First-principles data

Q: What does PET-OMAD-S+D3(BJ) (machine-learned potential) give for substitutional Ga on the Al site (Ga(Al)) in a sheet of AlAsSiS (on 1 of 12 sublattice sites)?
A: The substitution energy is 0.38 eV.